DFT results

compound; space group; system; method; remark; result
BaCa2O8SiSnZn; P3; -; GGA-PBEsol; -; cell volume per atom 13.4 A^3/atom
MgPb3Sn2Se6; P3m1; -; SevenNet-l3i5 (machine-learned potential); -; cell volume per atom 27.8 A^3/atom
Ti2CoVSi2; R3m; -; GGA-PBEsol; -; K0 158 GPa
ScTe2; Immm; -; SevenNet-l3i5 (machine-learned potential); without LO-TO splitting; highest optical phonon frequency at Γ 221 cm⁻¹
Rb5CuAs2; R-3m; -; HSE; -; calculated bandgap energy 1.10 eV
B2CaF8; P-3m1; +1.6% biaxial strain in the (0001) plane, other dimensions held; r2SCAN+rVV10; doubtful; reciprocal of the direction-averaged inverse hole effective mass 7.154 m_e
Fe3MnNi12; P4/mmm; -; r²SCAN; -; "vt (polycrystal) 3.495 km/s; θD from the mean sound velocity 522.1 K"
Fe2MnPd; Fm-3m; -; rVV10; -; "near-Fermi-level density of states (DOS, window half-width ≈ 0.2 eV) 1.361 states/eV per atom; average electron speed at the Fermi level 1.894 10⁵ m/s; spin polarization P close to the Fermi level -15.57 %; largest atomic spin magnetic moment 2.748 μB"
CdPbS4Sn2; P2/m; -; HSE; -; formation energy -0.42 eV/atom
CuMgMnPt; F-43m; -; r²SCAN; not the ground state; formation energy -0.46 eV/atom
HfS5TeZr2; P1; +1% biaxial strain in the (001) plane; r2SCAN+D3(BJ); doubtful; electron band mass 0.69 m_e
CsGeSbI6; P312; -; GW (G₀W₀@r2SCAN); -; calculated bandgap energy 3.69 eV
V3InN; Pm-3m; -; GGA-PBEsol; -; formation energy -0.56 eV/atom
Ba2IKO6; R-3; -; SevenNet-l3i5 (machine-learned potential); -; "single-crystal elastic constant C11 82.82 GPa; single-crystal elastic constant C12 45.88 GPa; single-crystal elastic constant C13 39.30 GPa; single-crystal elastic constant C33 106.5 GPa; single-crystal elastic constant C44 9.30 GPa"
CdMnTe2; Cm; -; GGA-PBEsol; -; "reciprocal of the direction-averaged inverse hole effective mass 0.499 m_e; largest atomic spin magnetic moment 4.116 μB"
Ge2La3Pd2; Immm; -; r2SCAN+rVV10; -; near-Fermi-level density of states (DOS, window half-width ≈ 0.2 eV) 0.753 states/eV per atom
NiPdSi; P4/nmm; -; HSE; -; calculated bandgap energy 0.00 eV
Ag7Au; C2/m; on the lattice of Ag7Cu; r²SCAN; -; near-Fermi-level density of states (DOS, window half-width ≈ 0.2 eV) 0.227 states/eV per atom
GdRbSSe; P2/m; -; GGA-PBEsol; -; "reciprocal of the direction-averaged inverse hole effective mass 0.421 m_e; arithmetic mean of the Voigt and Reuss shear moduli 24.79 GPa; aggregate Young's modulus Y (VRH) 61.78 GPa; largest atomic spin magnetic moment 6.929 μB; Poisson's ratio (Voigt–Reuss–Hill average) 0.246; longitudinal wave speed cL in a polycrystal 3.792 km/s"
HfIn4TiZr4; P4/m; -; PET-OMat-S (machine-learned potential); without LO-TO splitting; highest optical phonon frequency at Γ 229 cm⁻¹
Al3CuNi2; P3m1; -; AM05; -; formation energy -0.21 eV/atom
Co4Ge4TaV3; Cm; -; GGA-PBEsol; -; cell volume per atom 12.8 A^3/atom
Rb2MnF4; Fmmm; -; mBJ; -; magnetic moment 0.00 μB per atom
Ba2HgMgO4; P2/m; -; GGA-PBEsol; -; formation energy -1.93 eV/atom